DFT results

Calculations on Cs₂PuCl₆ (dicesium hexachloroplutonate) (P3̄m1, No. 164) (+2.4% (112̄0) biaxial strain, out-of-plane dimension fixed) with PBE0 yield a calculated bandgap energy of 3.85 eV.
With r²SCAN+D3(BJ)-ATM, we obtain for Ca₄Zn₃HgAs₄ (P1, No. 1) a ΔEf of -0.89 eV per atom.
Calculations on TaPt2Se4STe (Cm) with LDA yield a calculated bandgap energy of 0.00 eV.
With MACE-MPA-0 (machine-learned potential), we obtain for ErMn₂Si₂ (I4/mmm, No. 139) a frequency of the lowest Γ-point optical mode (negative values denote imaginary frequencies) of 98.91 cm⁻¹.
With MACE-MPA-0 (machine-learned potential), we obtain for Cu₂AuIn (P4/mmm, No. 123) a bulk modulus B0 of 110 GPa.
Calculations on MnFe₂In (Fm3̄m, No. 225) with LDA (remark: not the ground state) yield a near-Fermi-level density of states (DOS, window half-width ≈ 0.2 eV) of 0.646 states/eV per atom, a Fermi velocity averaged over the Fermi surface of 1.632 10⁵ m/s, a spin polarization around the Fermi energy of 76.95 % and a max. atomic spin moment ms of 2.509 μ_B.
Calculations on ScGe₂SbSeS₄ (Cm, No. 8) with LDA (remark: doubtful) yield an orientationally averaged effective hole mass (harmonic average) of 0.326 m0.
Calculations on Al₂CO (aluminum monoxycarbide) (P4̄m2, No. 115) with PBEsol (remark: without LO-TO splitting) yield a highest optical phonon frequency at Γ of 797 cm⁻¹.
With r2SCAN, we obtain for Al₂Ge₂O₇ (C2/m, No. 12) a ΔEf of -2.38 eV per atom.
With rev-vdW-DF2, we obtain for BaAu₂AlGe (F222, No. 22) a near-Fermi-level density of states (DOS, window half-width ≈ 0.4 eV) of 0.462 states/eV per atom.
With AM05, we obtain for SrRu₂SiP (I4mm, No. 107) a near-Fermi-level density of states (DOS, window half-width ≈ 0.2 eV) of 0.453 states/eV per atom.
Calculations on KS8 (I-4m2) with PBEsol yield a ΔEf of -0.14 eV per atom.
Calculations on Ti₂W (I4/mmm, No. 139) ((001) biaxial strain, ε = +3%) with SevenNet-0 (machine-learned potential) yield an elastic strain energy of 14.84 meV atom⁻¹ and a mean in-plane stress σ∥ (positive = tensile) of 4.719 GPa.
With OFR2, we obtain for IrNi₂MgB (P4/mmm, No. 123) (cell parameters taken from IrNi₂InB) a net magnetization of 0.00 μ_B/atom.
With r²SCAN+rVV10, we obtain for InMoO₄F (C2/m, No. 12) (uniaxial strain ε = -3% along [001]) (remark: doubtful: it relaxed to a cell whose proportions differ from the given one's by over 8%) an elastic strain energy of 0.508 meV atom⁻¹ and an applied uniaxial stress (σ > 0 for tension) of -0.377 GPa.
With r2SCAN, we obtain for YAgGa (P6₃/mmc, No. 194) a near-Fermi-level density of states (DOS, window half-width ≈ 0.2 eV) of 0.492 states/eV per atom, a directionally averaged bare plasma frequency of 5.003 eV, an ab-plane unscreened plasma frequency of 4.001 eV, a c-axis Drude plasma frequency of 6.564 eV, a directionally averaged resistivity–mean free path product of 13.45 10⁻¹⁶ Ω m² and an ab-plane ρ × λ of 21.55 10⁻¹⁶ Ω m².
Calculations on Ti₃Fe₆InGa₂ (Immm, No. 71) with r2SCAN (remark: doubtful) yield a near-Fermi-level density of states (DOS, window half-width ≈ 0.4 eV) of 0.798 states/eV per atom, a spin polarization around the Fermi energy of -36.86 %, a frequency of the highest optical mode at Γ in the computed cell of 308.9 cm⁻¹, a max. atomic spin moment ms of 2.608 μ_B and an E_mix (ref. TiFe₂In and TiFe₂Ga, both Fm3̄m) of -13.91 meV atom⁻¹.
With HSE06, we obtain for Hg₂SeS (Cmmm, No. 65) (remark: doubtful: the gap is so narrow that the bands may be inverted) an orientationally averaged effective hole mass (harmonic average) of 0.052 m0.
With evGW0@r²SCAN, we obtain for In₂Al₃As₄Sb (Cm, No. 8) a calculated Eg (direct) of 1.692 eV.
Calculations on CoNi₅ (P2/m, No. 10) with HSE06 yield a calculated bandgap energy of 0.00 eV.
Calculations on Hf₂MnAu (P4/mmm, No. 123) (cell parameters taken from Hf₂MoAu) with r2SCAN yield a near-Fermi-level density of states (DOS, window half-width ≈ 0.2 eV) of 0.582 states/eV per atom and a Fermi velocity averaged over the Fermi surface of 4.056 10⁵ m/s.
Calculations on Ge6SeS5 (Cm) with rVV10 (remark: doubtful: it relaxed to a cell whose proportions differ from the given one's by over 8%) yield a ΔEf of -0.36 eV per atom.
Calculations on CdZnHg2SeTe3 (Cm) with PBEsol yield a ΔEf of -0.29 eV per atom.
With GAM, we obtain for Zn₂HgO₃ (C2/m, No. 12) an atomic volume of 13.2 Å³ per atom.